Computed values

With HSE, we obtain for LaRhIn4Si2 (P4/mmm) a density of states within about 0.2 eV of the Fermi energy of 0.234 states/eV per atom, a polycrystalline shear modulus in the Voigt-Reuss-Hill approximation of 30.12 GPa, a modulus of elasticity (Hill average) of 80.70 GPa, a single-crystal elastic constant C11 of 110.0 GPa, a single-crystal elastic constant C12 of 72.88 GPa and a single-crystal elastic constant C13 of 65.07 GPa. With SOGGA, we obtain for Sn5C4O (No. 166) a density of states within about 0.2 eV of the Fermi energy of 0.195 states/eV per atom. Calculations on MnFeAl (No. 107) with WC yield a density of states within about 0.2 eV of the Fermi energy of 0.929 states/eV per atom, an average vF of 1.565 10⁵ m/s, a spin polarization ratio near the Fermi energy of 33.68 % and a maximum local spin moment of 0.406 Bohr magnetons. Calculations on NiSi (No. 59) (under +2.25% shear between [001] and [010]) with WC yield a density of states within about 0.2 eV of the Fermi energy of 0.281 states/eV per atom, an average vF of 5.835 10⁵ m/s, a strain energy of 2.235 meV/atom and a stress in shear of 2.806 GPa. With GGA-PBEsol, we obtain for La3Mg4Y (No. 123) (remark: doubtful) a density of states within about 0.2 eV of the Fermi energy of 1.020 states/eV per atom. With GGA-PBEsol, we obtain for bcc Cr a density of states within about 0.2 eV of the Fermi energy of 0.696 states/eV per atom, an average vF of 5.399 10⁵ m/s, a polycrystalline shear modulus in the Voigt-Reuss-Hill approximation of 134.7 GPa, a modulus of elasticity (Hill average) of 349.1 GPa, a single-crystal elastic constant C11 of 540.6 GPa and a single-crystal elastic constant C12 of 157.5 GPa. In the lab, Cr (Im-3m) shows a shear modulus of 114.72 GPa (298 K, quasi-isotropic), a Young's modulus of 290 GPa (bcc), a C11 of 350 GPa (bcc, single crystal, 298 K) and a C12 of 67.8 GPa (bcc, single crystal, 298 K). With HSE, we obtain for LiTiPb2O6 (No. 146) (ε_[1-100] = -1.5%, uniaxial) a density of states within about 0.2 eV of the Fermi energy of 0.184 states/eV per atom. With LDA, we obtain for PbSr2RhO5 (No. 71) (remark: doubtful: the average over energy may be far from the value at the Fermi level itself, and can even change the other way) a density of states within about 0.2 eV of the Fermi energy of 0.391 states/eV per atom. With HSE, we obtain for ScPt2Sn (Cmcm) (on the lattice of ScPt2Ge) a density of states within about 0.2 eV of the Fermi energy of 0.183 states/eV per atom. Calculations on Zr2Ag2In3Sn (No. 69) with LDA yield a density of states within about 0.2 eV of the Fermi energy of 0.376 states/eV per atom. Calculations on Hf3Cr2In3 (Immm) with r²SCAN (remark: not the ground state) yield a density of states within about 0.2 eV of the Fermi energy of 0.559 states/eV per atom, a spin polarization ratio near the Fermi energy of -14.51 %, a polycrystalline shear modulus in the Voigt-Reuss-Hill approximation of 50.00 GPa, a modulus of elasticity (Hill average) of 127.9 GPa, a maximum local spin moment of 3.193 Bohr magnetons and a Hill-averaged Poisson ratio of 0.280. Calculations on Co3CuAl2 (No. 156) (P = 6 GPa) with r²SCAN yield a density of states within about 0.2 eV of the Fermi energy of 0.497 states/eV per atom, a spin polarization ratio near the Fermi energy of -32.07 % and a maximum local spin moment of 1.706 Bohr magnetons. With AM05, we obtain for La4AgAuGe4 (Cm) (on the lattice of La4AgAuSi4) a density of states within about 0.2 eV of the Fermi energy of 0.689 states/eV per atom. With r²SCAN+D3(BJ), we obtain for ScNb3C2P2 (No. 156) (under uniaxial strain of +1% in the [1-100] direction, other dimensions fixed) a density of states within about 0.2 eV of the Fermi energy of 0.220 states/eV per atom. Calculations on Sc4ZrN5 (No. 87) with HSE yield a density of states within about 0.2 eV of the Fermi energy of 0.123 states/eV per atom. With HISS, we obtain for Sc3Cu4 (No. 139) ((001) biaxial strain, ε = -1.6%) a density of states within about 0.2 eV of the Fermi energy of 0.355 states/eV per atom, a spin polarization ratio near the Fermi energy of 22.94 % and a maximum local spin moment of 0.329 Bohr magnetons. Calculations on V4GaPb (No. 123) with LDA yield a density of states within about 0.2 eV of the Fermi energy of 0.635 states/eV per atom. With HSE12s, we obtain for ordered Mg0.875Zn0.125 (No. 187) (ε_[1-100] = +0.5%, uniaxial) (remark: doubtful) a density of states within about 0.2 eV of the Fermi energy of 0.319 states/eV per atom. With AM05, we obtain for ZrTi2VC4 (No. 12) ((001) biaxial strain, ε = -2.4%) (remark: doubtful: the average over energy may be far from the value at the Fermi level itself, and can even change the other way) a density of states within about 0.2 eV of the Fermi energy of 0.291 states/eV per atom. Calculations on Sr2ZrIrO6 (No. 12) with MS-B86bl yield a density of states within about 0.2 eV of the Fermi energy of 0.390 states/eV per atom, a spin polarization ratio near the Fermi energy of -67.80 % and a maximum local spin moment of 0.621 Bohr magnetons. With PBEsol+SOC, we obtain for MgRhCo2C (P4/mmm) a density of states within about 0.2 eV of the Fermi energy of 0.666 states/eV per atom, a maximum local spin moment of 0.508 Bohr magnetons and a largest orbital moment magnitude on any atom of 0.007 Bohr magnetons. With GGA-PBEsol, we obtain for Hf4ZrN4 (No. 87) a density of states within about 0.2 eV of the Fermi energy of 0.420 states/eV per atom, a polycrystalline shear modulus in the Voigt-Reuss-Hill approximation of 129.7 GPa, a modulus of elasticity (Hill average) of 329.6 GPa, a single-crystal elastic constant C11 of 430.0 GPa, a single-crystal elastic constant C12 of 125.3 GPa and a single-crystal elastic constant C13 of 152.8 GPa. With SCAN, we obtain for Pt3Te2 (No. 155) a density of states within about 0.2 eV of the Fermi energy of 0.292 states/eV per atom. With MS-B86bl, we obtain for V2CrMo (No. 123) a density of states within about 0.2 eV of the Fermi energy of 0.845 states/eV per atom and an average vF of 5.155 10⁵ m/s.